DFT results

the Hf5In3 (110) surface [P4/mmm] (8.7 Å film) was studied in GGA-PBEsol, where its γ_surf equals 1.67 J/m².

Within r²SCAN, the (100) surface of BaAg2HfSe4 [I222] (10.0 Å film) is found to have a γ_surf of 0.38 J/m².

The (110) surface of Zr2Pt2AlBi [I-42d] (8.9 Å film) was studied in GGA-PBEsol, where its γ_surf equals 1.75 J/m².

the TaNb2W8 (001) surface [C2/m] (13.7 Å film) was studied in PET-MAD-S 1.6 (machine-learned potential), where its γ_surf equals 3.50 J/m².

Within MS1, the (110) surface of RbK2P [Fm-3m] (16.8 Å film) (remark: doubtful: it includes the strain energy of another functional's geometry) is found to have a γ_surf of 0.27 J/m².

the SrCaAu2Ga2 (11-20) surface [P-3m1] (4.6 Å film) was studied in PET-MAD-S 1.6 (machine-learned potential), where its γ_surf equals 0.87 J/m².

the PbTi2O5 (100) surface [Pmmn] (9.3 Å film) was studied in GGA-PBEsol, where its γ_surf equals 0.78 J/m².

Within SevenNet-0 (machine-learned potential), the HfZr2Ag (110) surface [P4/mmm] (11.1 Å film) is found to have a γ_surf of 1.38 J/m².

The (001) surface of CaLa2Zn [Immm] (12.3 Å film) was studied in HSE (remark: doubtful: it includes the strain energy of another functional's geometry), where its γ_surf equals 0.98 J/m².

the Rh3Pd (110) surface [P4/mmm] (5.7 Å film) was studied in PET-OMat-S (machine-learned potential), where its γ_surf equals 2.16 J/m².

Within PET-OMat-S (machine-learned potential), the Ca4Mg (110) surface [P-42_1c] (9.9 Å film) is found to have a γ_surf of 0.44 J/m².

Within EAM (force field), the TiAl8 (110) surface [I4/mmm] (12.2 Å film) is found to have a γ_surf of 0.68 J/m².

A (110) slab of Cu2O3 (copper sesquioxide) [Fdd2] (3.7 Å film) was studied in CHGNet 0.3.0 (machine-learned potential), where its γ_surf equals 1.10 J/m².

Within HSE, the BaAu2GaGe (100) surface [P4/nmm] (9.2 Å film) (remark: doubtful: it includes the strain energy of another functional's geometry) is found to have a γ_surf of 0.75 J/m².

the V2Al3 (100) surface [P4/m] (9.0 Å film) was studied in HISS (remark: doubtful: it includes the strain energy of another functional's geometry), where its γ_surf equals 2.33 J/m².

The (010) surface of Au3Sn2Bi [P21/m] (8.4 Å film) was studied in WC (remark: doubtful: it includes the strain energy of another functional's geometry), where its γ_surf equals 0.75 J/m².

The (100) surface of KAuTe2 [P4/mbm] (12.1 Å film) was studied in WC (remark: doubtful: it includes the strain energy of another functional's geometry), where its γ_surf equals 0.14 J/m².

The (11-20) surface of CaIn2 [P63/mmc] (4.9 Å film) was studied in PET-MAD-S 1.6 (machine-learned potential), where its γ_surf equals 0.83 J/m².

A (001) slab of GeO2 (germanium(IV) oxide) [C2/m] (15.1 Å film) was studied in SOGGA (remark: doubtful: it includes the strain energy of another functional's geometry), where its γ_surf equals 0.63 J/m².

the In2Al2PSb3 (010) surface [Cm] (8.7 Å film) was studied in LDA (remark: doubtful: it includes the strain energy of another functional's geometry), where its γ_surf equals 0.62 J/m².

Within LDA, the (110) surface of BaScAuTe3 [Cmcm] (12.5 Å film) (remark: doubtful: it includes the strain energy of another functional's geometry) is found to have a γ_surf of 0.58 J/m².

the Sr2OPo (001) surface [P4/nmm] (9.5 Å film) was studied in r²SCAN, where its γ_surf equals 0.26 J/m².

Within r2SCAN+D3(BJ)-ATM, the Sn3P4 (11-20) surface [R-3m] (8.2 Å film) is found to have a γ_surf of 0.61 J/m².

Within GGA-PBEsol, the (110) surface of Ti2CoGa [P4/mmm] (5.9 Å film) is found to have a γ_surf of 1.84 J/m².